Calculated properties

A (0001)-oriented surface of boron subarsenide (B₆As) was studied in r2SCAN+rVV10 (remark: a learned potential puts a cut that couldn't be used 0.38 J/m² lower), where its semilocal ionisation energy equals 6.65 eV and its semilocal electron affinity equals 3.80 eV. Within r²SCAN, the (401̄) Cu₂ThGe₂ surface (space group C2/m, no. 12) is found to have a work function of 3.8 eV. Within r2SCAN+rVV10, PtMg₂Ca (space group Cmcm, no. 63) is found to have a shear modulus of 24 GPa and a Young's modulus of 63 GPa. Within HSE, magnesium aluminum oxide spinel (space group Fd3̄m, no. 227) is found to have a computed band gap of 7.2 eV. Be₂GeSiN₄ (space group Pmn2₁, no. 31) was studied in HSE, where its magnetic moment equals 0.0 μB/atom. Interstitial As in CdIn4Sb4Se (space group R3m) was studied in the study of a defect (r2SCAN+rVV10, against HSE06's band edges), where its defect's formation energy in mid-gap, under the growth that favours it equals 2.11 eV and its interstitial's formation energy in mid-gap, from its element equals 1.79 eV. Sr8Cr7O28(SeO4) (space group P1) was studied in r²SCAN, where its magnetic moment equals 0.0 μB/atom. the (105) AuAg₂Sr surface (space group I4/mmm, no. 139) was studied in r²SCAN (remark: perhaps lowered by a distortion), where its surface energy equals 0.3 J/m2.